ZnO, Mn(Zn), charge +2, spin 3/2, about Cs symmetry, nucleus: Zn with 4 O at 1.93 to 2.04 Å, 3.33 Å from the atom with the most spin, mean of 2 alike by hybrid DFT (HSE06) → CQ(⁶⁷Zn) 17.8 MHz, ηQ 0.29, N↑ − N↓ in the atom's Voronoi cell 0.008 electrons, s contribution to the site's PAW-sphere spin magnetisation 0.002 electrons, atomic p spin population ρp (PAW sphere) 0.003 electrons, Nd↑ − Nd↓ in the atom's PAW sphere 0.002 electrons